Be2MgSe3 in #9 (temperature: 300, mass of: Be, mass: 79.0) was studied in Boltzmann equation in r2SCAN, with Be's mass set to 79, where its directionally averaged κL at room temperature from the r2SCAN phonon BTE with one element's mass altered equals 10.16 W/(m K), its maximum directional κL at room temperature from the r2SCAN phonon Boltzmann transport equation with one element's mass modified equals 10.48 W/(m K), its lowest directional κL at room temperature (r2SCAN, phonon BTE, mass of one element altered) equals 9.82 W/(m K), its lattice thermal conductivity anisotropy κ_max/κ_min at room temperature with one element's mass changed (BTE, r2SCAN) equals 1.07, its orientationally averaged lattice thermal conductivity κl at room temperature with monoisotopic elements and mass substitution on one species (Peierls–Boltzmann equation, r2SCAN) equals 10.37 W/(m K) and its average frequency-normalised phonon broadening at room temperature from Boltzmann transport in r2SCAN with a modified mass for one element equals 0.70 %.

La2GeAs in #63 was studied in r2SCAN, where its net magnetization equals 0.00 μ_B/atom.

Within r2SCAN, Th3Cu2Ge4 in C2/m is found to have a density of 9.72 g/cc, a decomposition energy (negative if stable) of -17 meV per atom, a cohesive energy per atom of 5.29 eV/atom and a Fermi-level density of states of 0.23 per eV per atom.

Within r2SCAN, the (01-14) surface of Sc3Cu2Ga in P-3m1 is found to have a vacuum work function of 3.82 eV.

Within r2SCAN's bands fitted to HSE06's (with spin-orbit coupling), FeSi4P4 in #1 is found to have a HSE06+SOC band gap of the bands used of 1.76 eV.

Within r2SCAN, InPa in #123 is found to have a ΔEf of -0.10 eV/atom.

Within phonons at Γ and the response to a field (r2SCAN+rVV10), Ag2SiTe2Se in Cmc21 (temperature: 300, bands: hse06, carriers: holes, doping: 19) is found to have an εs (AMSET input) of 12.2 and a ħω_po of 20 meV.

PbTe2 in #140 was studied in r2SCAN+rVV10, where its bulk modulus B equals 44 GPa.

Within r2SCAN+rVV10, Sc4Sb3S in #65 is found to have a bulk modulus B of 78 GPa.

Within Boltzmann equation in r2SCAN, GaCd2CuSe4 in #121 is found to have an off-diagonal fraction κOD/κL at room temperature (BTE, r2SCAN) of 3.34 %, an anisotropy factor κ_lat(max)/κ_lat(min) at room temperature from the BTE with the r2SCAN meta-GGA of 1.07, a smallest eigenvalue of the κL tensor at room temperature (r2SCAN-BTE) of 3.57 W/(m K), an average phonon linewidth-to-frequency ratio at room temperature from the Boltzmann transport equation with r2SCAN of 3.02 % and an average κL (r2SCAN, 300 K) of 3.73 W/(m K).

Zn4CsP3 in #123 was studied in HSE06, where its calculated minimum direct energy gap equals 0.90 eV.

Within G0W0 with spin-orbit coupling, corundum-type Mg4Ta2O9 in P-3c1 is found to have a calculated band-gap energy of 6.88 eV.

RuTi5(30-1) surface in #12 was studied in r2SCAN, where its specific surface energy equals 2.21 J/m².

BaCs4I5 in #166 was studied in r2SCAN, where its net magnetization equals 0.00 μ_B/atom.

InRhSc2 in #123 was studied in r2SCAN+rVV10, where its net magnetization equals 0.00 μ_B/atom.

FeGe(110) surface in #12 was studied in r2SCAN, where its vacuum work function equals 4.77 eV.

Within r2SCAN, Ti4ON in #10 is found to have a bulk modulus B of 199 GPa.

Within Boltzmann equation in the hybrid HSE06, HgCu2SiS4 in #31 (temperature: 300) is found to have an orientationally averaged κph at room temperature from the BTE with HSE06 force constants of 1.80 W/(m K), a HSE06 mean relative line width of the phonon modes at room temperature from the Peierls-Boltzmann equation of 4.44 % and a relative weight of the Wigner coherence term in κ_lat at room temperature (BTE with the HSE06 hybrid functional) of 7.85 %.

Al4Ag8Na in #139 was studied in r2SCAN, from the Fermi surface, where its mean intraband plasma frequency equals 5.15 eV.

Sn2Pt2Mg in #59 was studied in r2SCAN+rVV10, where its calculated band-gap energy equals 0.00 eV.

Pd2BaLi4 in #139 was studied in r2SCAN, where its volume per atom equals 18.7 Å3/atom.

Within r2SCAN+rVV10, PbLi2GeS4 in #121 is found to have a volume per atom of 20.6 Å3/atom.

orthorhombic Sr2Si in #62 was studied in MPB, on r2SCAN with the gap of HSE06 (remark: the shortest wavelength that was tried), where its shortest wavelength with anomalous dispersion in a waveguide equals 1689 nm.

Within HSE06, InAsSe in #6 is found to have a calculated band-gap energy of 1.49 eV.

Within vdW-DF-cx, Os2Th4Br3 in #164 is found to have a ΔEf of -0.94 eV/atom.

Within r2SCAN, Zr2TaC2 in C2/c is found to have a calculated band-gap energy of 0.00 eV.

Nb2Ti2BaO6 in #123 was studied in HSE06, where its ΔEf equals -2.73 eV/atom.

PtCa4O6(21-31) surface in #167 was studied in r2SCAN, where its specific surface energy equals 1.29 J/m².

Gd2CaO4 in #227 was studied in Boltzmann equation in r2SCAN (remark: without scattering by spins), where its anisotropy factor κ_lat(max)/κ_lat(min) at room temperature from the BTE with the r2SCAN meta-GGA equals 1.00, its smallest eigenvalue of the κL tensor at room temperature (r2SCAN-BTE) equals 12.12 W/(m K) and its BTE-calculated mean phonon thermal conductivity κph at room temperature using the r²SCAN functional equals 12.12 W/(m K).

Within r2SCAN+rVV10, TlZn4P3 in #166 is found to have a volume per atom of 19.7 Å3/atom.

BaSr2Nb2O8 in R-3m was studied in HSE06, where its net magnetization equals 0.00 μ_B/atom.

Within r2SCAN, Ni8Ge2B3 in #59 is found to have a density of 8.40 g/cc, a decomposition energy (negative if stable) of -22 meV per atom, a cohesive energy per atom of 5.19 eV/atom and a Fermi-level density of states of 0.24 per eV per atom.